First-principles data

PBEsol predicts that the (011̄) facet of Rb₄Bi₃SbF₁₆ (P1, no. 1) has a surface energy of 0.26 J/m².
r2SCAN predicts that the (102) facet of chalcopyrite ZnGeAs₂ has a surface energy of 0.74 J/m².